Sb2S3 in P2_1/m, no. 11 by PBEsol+D3(BJ) → hole effective mass m_h* harmonically averaged over directions 0.340 m_e
KZn2F5 in Immm, no. 71 by r2SCAN (remark: doubtful) → hole effective mass m_h* harmonically averaged over directions 8.803 m_e
C12H36Cl12O6S6Tc3 in P-1, no. 2 by HSE06 (remark: doubtful) → hole effective mass m_h* harmonically averaged over directions 4.860 m_e
InGa2Al3As6 in P3m1, -0.8% uniaxial strain along [11-20] by r2SCAN → hole effective mass m_h* harmonically averaged over directions 0.270 m_e, ΔE vs. the undeformed cell 0.549 meV atom⁻¹, uniaxial stress σ (positive in tension) -0.911 GPa
Cs2TlCl5 in I4mm, -1.5% uniaxial strain along [110] by WC → hole effective mass m_h* harmonically averaged over directions 2.546 m_e
Al2TeO6 in P-31m, no. 162, +1.5% (11-20) biaxial strain by LDA → hole effective mass m_h* harmonically averaged over directions 0.887 m_e
PbZn3S4 in R3m, no. 160 by r2SCAN → hole effective mass m_h* harmonically averaged over directions 0.572 m_e
C13H12N2O2 in P-1, +2.4% biaxial strain in the (001) plane, other dimensions held by LDA → hole effective mass m_h* harmonically averaged over directions 5.804 m_e
MgAg2SiSSe3 in Cm, no. 8 by PBEsol (remark: doubtful) → hole effective mass m_h* harmonically averaged over directions 0.727 m_e
LiCd2GaS4 in I-42m by r2SCAN → hole effective mass m_h* harmonically averaged over directions 0.525 m_e
KMgBiI6 in P312, no. 149, +1% (0001) biaxial strain by PBEsol (remark: doubtful) → hole effective mass m_h* harmonically averaged over directions 2.199 m_e
Sc2GeO4 in R-3m, at 3 GPa by r2SCAN → hole effective mass m_h* harmonically averaged over directions 2.288 m_e
C9H8ClNO3 in P-1, no. 2, at 3 gigapascals by HSE06+D3 (remark: doubtful) → hole effective mass m_h* harmonically averaged over directions 4.245 m_e
Na2MnF4 in Fmmm by LDA (remark: doubtful) → hole effective mass m_h* harmonically averaged over directions 5.165 m_e
GaAl4PAs4 in R3m, no. 160 by LDA → hole effective mass m_h* harmonically averaged over directions 0.221 m_e
ScZn3AlO6 in R3m, no. 160 by r2SCAN → hole effective mass m_h* harmonically averaged over directions 1.190 m_e
Ge2TiCl7F in Cm by r2SCAN+rVV10 (remark: doubtful) → hole effective mass m_h* harmonically averaged over directions 2.156 m_e
C8H7BrSe2 in P-1, no. 2 by rVV10 → hole effective mass m_h* harmonically averaged over directions 1.680 m_e, shear modulus (VRH average) 5.25 GPa, VRH-averaged elastic modulus E 13.84 GPa, Poisson's ratio from the Hill-averaged bulk and shear moduli 0.319
tetragonal LaVO4, uniaxially strained by +2% along [100] by r2SCAN (remark: doubtful) → hole effective mass m_h* harmonically averaged over directions 1.550 m_e
SnGe2Br6 in C2/m, no. 12 by HSE06 (remark: doubtful) → hole effective mass m_h* harmonically averaged over directions 1.567 m_e
Sr4ZnCdGe4O2S12 in P-4, no. 81 by PBEsol (remark: doubtful) → hole effective mass m_h* harmonically averaged over directions 2.285 m_e
MgZnMo2O8 in P2, no. 3, +2.25% [010]/[001] shear strain by PBEsol (remark: doubtful) → hole effective mass m_h* harmonically averaged over directions 2.309 m_e
kyanite (Al2SiO5) in P-1, no. 2, uniaxially strained by -0.8% along [100] by r2SCAN → hole effective mass m_h* harmonically averaged over directions 2.445 m_e, ΔE vs. the undeformed cell 0.753 meV atom⁻¹, uniaxial stress σ (positive in tension) -2.894 GPa
MgB2O4 in I4/m, no. 87 by PBEsol (remark: doubtful) → hole effective mass m_h* harmonically averaged over directions 4.733 m_e